Formula, Space group, System, Method, Remark, E_form [eV]
Sc7GaN8, C2/m, "neutral N vacancy (site 3 of 4), 32-atom cell, from the pure elements", LDA, doubtful: it includes the strain energy of another functional's geometry, 4.21
trigonal BaFeS2O8, #147, "neutral vacant oxygen site (Vac_{O}) (3-fold site), 36-atom cell, μi = μi(pure element)", HSE06, -, 2.78
tetragonal Ca3MgIn12, #123, "neutral vacant calcium site (Vac_{Ca}) (site 1 of 2), 32-atom cell, μi = μi(pure element)", r2SCAN, doubtful, 1.95
tetragonal La2Cu4Zn3In, #115, "neutral vacant copper site (Vac_{Cu}) (site 2 of 3), 30-atom cell, μi = μi(pure element)", PBEsol, -, 0.44
half-Heusler YbPtSb, -, "neutral interstitial ytterbium (Yb_{i}), 24-atom cell, μi = μi(pure element)", SevenNet-0 (machine-learned potential), -, -0.92
Sn5Ge10Si, P3m1, "neutral Sn vacancy (site 4 of 5), 48-atom cell, from the pure elements", LDA, doubtful, 1.56
hexagonal Y10In3Te3, #189, "neutral antisite indium on the yttrium sublattice (In_{Y}) (next to 2 In, 3 Te and 10 Y), 32-atom cell, μi = μi(pure element)", r2SCAN, -, 1.17
Hf2MoGa5, I4/mmm, "neutral Mo vacancy, 32-atom cell, from the pure elements", HSE06, doubtful: it includes the strain energy of another functional's geometry, 0.10
tetragonal Ba2GeTe2F2, #115, "neutral vacant fluorine site (Vac_{F}) (site 1 of 2), 28-atom cell, μi = μi(pure element)", r2SCAN+SOC, -, 6.47
orthorhombic In4Se3S, #44, "neutral interstitial indium (In_{i}), 32-atom cell, μi = μi(pure element)", rVV10, "doubtful: the cells may differ in a second way, such as a distortion that only some of them made, so their differences needn't come from the stated change", 1.48
rhombohedral Ti8CN4, #166, "neutral vacant nitrogen site (Vac_{N}) (site 1 of 2), 26-atom cell, μi = μi(pure element)", MACE-MPA-0 (machine-learned potential), -, 3.50
LaGaSe2, Pmn21, "neutral La vacancy, 32-atom cell, from the pure elements", HSE06, doubtful: it includes the strain energy of another functional's geometry, 6.40
orthorhombic In3AlN4, #31, "neutral vacant nitrogen site (Vac_{N}) (site 1 of 4), 32-atom cell, μi = μi(pure element)", r2SCAN, -, 1.80
monoclinic Al6N4PSb, #8, "neutral vacant nitrogen site (Vac_{N}) (site 3 of 4), 24-atom cell, μi = μi(pure element)", mBEEF, doubtful: it includes the strain energy of another functional's geometry, 2.70
monoclinic Zr5Ti3N8, #10, "neutral vacant titanium site (Vac_{Ti}) (site 3 of 3), 32-atom cell, μi = μi(pure element)", PBEsol, -, 3.93
Cd5Hg2Se7, P1, "neutral Hg vacancy (site 1 of 2), 28-atom cell, from the pure elements", PET-OMat-S+D3(BJ) (machine-learned potential), -, 2.33
rhombohedral FrBe2BO3F2, #155, "neutral vacant oxygen site (Vac_{O}), 36-atom cell, μi = μi(pure element)", LAK, doubtful: it includes the strain energy of another functional's geometry, 7.36
Mn2SnS6, C2/m, "neutral S vacancy (next to 1 Mn and 2 Sn), 27-atom cell, from the pure elements", LDA, doubtful: it includes the strain energy of another functional's geometry, 1.54
tetragonal Sr2MgIn7, #115, "neutral interstitial strontium (Sr_{i}), 40-atom cell, μi = μi(pure element)", HSE06, doubtful: it includes the strain energy of another functional's geometry, 2.01
Ba4ZnAl, P4/mmm, "neutral Ba interstitial, 24-atom cell, from the pure elements", HSE06, doubtful: it includes the strain energy of another functional's geometry, 1.37
LiIrF6, R-3, "neutral Li-on-Ir antisite, 32-atom cell, from the pure elements", r2SCAN+rVV10, -, 5.39
trigonal Cd2Hg4STe5, #156, "neutral antisite sulfur on the tellurium sublattice (S_{Te}) (site 5 of 5), 36-atom cell, μi = μi(pure element)", PET-OMat-S+D3(BJ) (machine-learned potential), -, -0.16
Sr4Au2N, I4/mmm, "neutral Sr vacancy (10-fold site), 35-atom cell, from the pure elements", rev-vdW-DF2, doubtful: it includes the strain energy of another functional's geometry, 1.89
TaNbGe4, C2/m, "neutral Ta-on-Nb antisite, 48-atom cell, from the pure elements", PET-OMat-S (machine-learned potential), -, 0.29
La4Cu3S4O4, Fmm2, "neutral O vacancy (site 2 of 2), 30-atom cell, from the pure elements", SOGGA, doubtful: it includes the strain energy of another functional's geometry, 3.51
trigonal Mg3PdGa2Al3, #157, "neutral vacant magnesium site (Vac_{Mg}), 27-atom cell, μi = μi(pure element)", HSE06, doubtful: it includes the strain energy of another functional's geometry, 1.44
K2BaCuN6O12, Fmmm, "neutral Ba-on-K antisite, 44-atom cell, from the pure elements", r2SCAN, -, -2.22
orthorhombic Ca2MnO4, #64, "neutral vacant oxygen site (Vac_{O}) (6-fold site), 28-atom cell, μi = μi(pure element)", r2SCAN+rVV10, not the ground state; doubtful: it includes the strain energy of another functional's geometry, 4.26
rhombohedral Ba2Pd3In, #166, "neutral vacant indium site (Vac_{In}), 24-atom cell, μi = μi(pure element)", vdW-DF3-opt1, -, 1.42
orthorhombic Sr4HfCoO8, #65, "neutral vacant oxygen site (Vac_{O}) (next to 1 Hf), 28-atom cell, μi = μi(pure element)", PBEsol, doubtful: the cell isn't fully relaxed, 3.48
monoclinic Fr2ZnTe2, #15, "neutral vacant zinc site (Vac_{Zn}), 30-atom cell, μi = μi(pure element)", LDA, doubtful: it includes the strain energy of another functional's geometry, 2.69
tetragonal U2IrC2, #139, "neutral hydrogen interstitial (H_{i}), 25-atom cell, μi = μi(pure element)", PBEsol, -, -0.20